Compound & Space group & Theory & Bulk modulus B0 [GPa] \\
\hline
MgSe3Zn2 & P31m & PBEsol & 58 \\
LaMn2AlGaB & P4mm & PBEsol & 126 \\
PRuY & P-62m & PBEsol & 164 \\
TiRh5 & Cmmm & PET-MAD-S 1.6 (machine-learned potential) & 217 \\
Ga2Te2S & Cc & PET-OMat-S (machine-learned potential) & 19 \\
Ca2H4Pd & I4/mmm & PBEsol & 52 \\
Zr2MnFeRu4 & I4/mmm & PET-OMat-S (machine-learned potential) & 192 \\
AlCTi & P4/nmm & PET-MAD-S 1.6 (machine-learned potential) & 159 \\
Se2TeY2 & P-3m1 & MACE-MPA-0 (machine-learned potential) & 53 \\
OSc2Y2 & P4/mmm & MACE-MPA-0 (machine-learned potential) & 75 \\
Au2CuTa & P4/mmm & PET-OMat-S (machine-learned potential) & 154 \\
Cs4Li4SeTe3 & I4mm & PBEsol & 17 \\